YLu3Zr2P6 (Amm2), +1.5% isotropic strain within the (010) plane
functional: DFT (r2SCAN)
atomic volume: 20.8 Å3/atom

YTiAl (P4/nmm)
functional: DFT (r2SCAN)
atomic volume: 22.8 Å3/atom

InAlP2 (P-4m2)
functional: DFT (r2SCAN)
atomic volume: 22.9 Å3/atom

WNbC2 (Pmm2)
functional: r2SCAN+rVV10
atomic volume: 10.9 Å3/atom

CrPt4 (I4/m)
functional: SevenNet-l3i5 (machine-learned potential)
remark: not the ground state
atomic volume: 15.1 Å3/atom

GaAlTe2Se (Cmc2_1)
functional: DFT-LDA
atomic volume: 25.6 Å3/atom

In2Al2PSb3 (R3m)
functional: hybrid DFT (HSE06)
atomic volume: 29.7 Å3/atom

Mn5Fe (Cmmm)
functional: DFT (r2SCAN)
remark: doubtful
atomic volume: 13.0 Å3/atom

Ag2PbI4 (C2/m)
functional: DFT (r2SCAN)
atomic volume: 39.1 Å3/atom

CsCuC2 (P4_2/mmc), uniaxial strain ∥ [110]: +1.5%
functional: MS-B86bl
atomic volume: 29.9 Å3/atom

CdAl4P4Te (R3m)
functional: mBEEF
atomic volume: 22.6 Å3/atom

LuCo2Ge2 (I4/mmm), uniaxial strain ∥ [001]: -3%
functional: DFT (PBEsol)
atomic volume: 14.7 Å3/atom

LiZn2GaO4 (I-42m)
functional: BLYP
atomic volume: 12.2 Å3/atom

CuAlSn (F-43m)
functional: PET-OMat-S (machine-learned potential)
atomic volume: 18.9 Å3/atom

ZrTiSnS6 (P3m1), uniaxial strain ∥ [11-20]: +1%
functional: rVV10
atomic volume: 22.3 Å3/atom

WTiSiC3 (P3m1)
functional: MACE-MPA-0 (machine-learned potential)
atomic volume: 11.9 Å3/atom